Simulation summary

Task: estimate the LDA result for CdIn3Mg2Sc6 (C2/m, no. 12) (remark: doubtful: it includes the strain energy of another functional's geometry).
Answer: ΔE_f -0.37 eV per atom

Task: estimate the PET-OMAD-S (machine-learned potential) result for AsBiHg (R3m, no. 160).
Answer: ΔE_f 0.07 eV per atom

Task: estimate the r²SCAN result for Al5Ni2Ti (I4/mmm, no. 139).
Answer: ΔE_f -0.58 eV per atom

Task: estimate the BLYP result for IrNi2PtSc2 (C2/m, no. 12) (remark: doubtful: it includes the strain energy of another functional's geometry).
Answer: ΔE_f -0.79 eV per atom

Q: What does MS1 give for chalcopyrite cadmium tin phosphide (I-42d, no. 122)?
A: The ΔE_f is -0.09 eV per atom.
Experiment gives it a formation enthalpy of -89.8 kJ/mol.

Task: estimate the PBEsol result for MnMoTa2 (P4/mmm, no. 123).
Answer: ΔE_f -0.18 eV per atom

Q: What does r²SCAN give for LiMgPd9W (I4/mmm, no. 139)?
A: The ΔE_f is -0.27 eV per atom.

Task: estimate the MACE-MPA-0 (machine-learned potential) result for La5Nb2O12 (C2/m, no. 12).
Answer: ΔE_f -3.41 eV per atom

Q: What does SevenNet-0 (machine-learned potential) give for Al5CuIr4 (P4/mmm, no. 123)?
A: The ΔE_f is -0.83 eV per atom.

Q: What does MACE-MPA-0 (machine-learned potential) give for LaO6Sn2 (I-42m, no. 121)?
A: The ΔE_f is -2.02 eV per atom.

Q: What does rVV10 give for α-Ga2O3 (R-3c) (remark: doubtful: it includes the strain energy of another functional's geometry)?
A: The ΔE_f is -1.94 eV per atom.
In experiments on Ga2O3 (C2/m), the formation enthalpy is -1083.5 kJ/mol, or -2.2459 eV/atom (298 K).

Task: estimate the MACE-MPA-0 (machine-learned potential) result for Ag5AuTi4 (Amm2, no. 38).
Answer: ΔE_f 0.01 eV per atom

Task: estimate the PET-OMat-S (machine-learned potential) result for Ti2CrAg (P4/mmm).
Answer: ΔE_f -0.04 eV per atom

Task: estimate the PET-OMat-S (machine-learned potential) result for CsAgRuBr3Cl3 (P1).
Answer: ΔE_f -0.91 eV per atom

Task: estimate the SCAN+rVV10 result for Mg2Pd4Sn3 (C2/m, no. 12) (remark: doubtful: it includes the strain energy of another functional's geometry).
Answer: ΔE_f -0.64 eV per atom

Q: What does PET-OMat-S (machine-learned potential) give for CaMg8Pt4Sr2Y (Cm, no. 8)?
A: The ΔE_f is -0.63 eV per atom.

Task: estimate the r²SCAN result for HfMnRhTi (P4mm, no. 99).
Answer: ΔE_f -0.55 eV per atom

Q: What does PBEsol give for ordered CdSnP1.5Sb0.5 (C2, no. 5)?
A: The ΔE_f is -0.04 eV per atom.

Task: estimate the SevenNet-l3i5 (machine-learned potential) result for ordered AuAsSe0.25S0.75 (P1, no. 1) (remark: doubtful: it includes the strain energy of another functional's geometry).
Answer: ΔE_f -0.04 eV per atom

Task: estimate the PET-OMat-S (machine-learned potential) result for ordered Sc3Cu2Al0.5In0.5 (I4/mmm, no. 139).
Answer: ΔE_f -0.33 eV per atom

Task: estimate the HSE06 result for Al3CoCuRh (Amm2, no. 38) (remark: doubtful: it includes the strain energy of another functional's geometry).
Answer: ΔE_f -0.62 eV per atom

Task: estimate the PBEsol result for Br6CsFrMn2 (P-6m2, no. 187) (remark: not the ground state).
Answer: ΔE_f -1.32 eV per atom

Q: What does PBEsol give for OsRu3Se4Te4 (C2/m, no. 12)?
A: The ΔE_f is -0.29 eV per atom.

Task: estimate the r²SCAN+D3(BJ)-ATM result for Cs2La2SSe3 (P3m1).
Answer: ΔE_f -2.14 eV per atom

Q: What does r²SCAN give for S2Se3Sn4 (Cm, no. 8)?
A: The ΔE_f is -0.38 eV per atom.

Q: What does r²SCAN give for CsRbIn2As2O (Cm)?
A: The ΔE_f is -0.93 eV per atom.

Q: What does r²SCAN give for BaOS2 (Aea2, no. 41)?
A: The ΔE_f is -1.23 eV per atom.

Task: estimate the PBEsol result for Sr2Zn2In3Ga3 (C2).
Answer: ΔE_f -0.35 eV per atom

Q: What does r²SCAN+rVV10 give for Pd5V (Cmmm, no. 65) (remark: doubtful: it includes the strain energy of another functional's geometry)?
A: The ΔE_f is -0.23 eV per atom.

Task: estimate the r²SCAN+rVV10 result for AuCsSe3 (C2/c, no. 15).
Answer: ΔE_f -0.57 eV per atom

Task: estimate the HSE06 result for Mn2Fe3Ni2 (C2/m) (remark: not the ground state; doubtful: it includes the strain energy of another functional's geometry).
Answer: ΔE_f 0.45 eV per atom

Task: estimate the rVV10 result for Hf3S2Se8Ta2 (Cm, no. 8).
Answer: ΔE_f -1.11 eV per atom